DFT results

DFT-HSE06 predicts that Pr2Zr2O5S2 (I4/mmm) (at 2.5 GPa) has a computed band-gap energy of 2.94 eV.
DFT-PBEsol predicts that Ir2CrGe (Fm-3m, No. 225) has a mean atomic volume of 13.9 Å^3/atom.